Calculated properties

LAK run on Hf3Pd3BiSb2 (P-62m) (remark: doubtful: it includes the strain energy of another functional's geometry) finished: energy relative to the composition-weighted average of HfPdSb and HfPdBi in their P-62m forms = -23.50 meV per atom